compound; space group; theory; energy of formation [eV per atom]; measured
FeTa8; I4/mmm; r²SCAN; 0.0; -
ZnTc2Ti3; P4/mmm; r2SCAN+rVV10; -0.5; -
IrNi3Sc2Ge4; P4mm; r²SCAN; -0.6; -
Cu6CaO8; Fm-3m; r²SCAN; -1.0; -
Pd5ErSi; P4/mmm; r²SCAN; -0.9; -
calcium telluride; P6_3/mmc; r2SCAN+rVV10; -1.9; CaTe (B1, Fm-3m): formation enthalpy = -263.6 kJ/mol (298.15 K)
In3GeO6; R-3; r²SCAN; -1.7; -
ordered Sn0.125Ge0.875Te; R3m; r2SCAN+rVV10; -0.1; -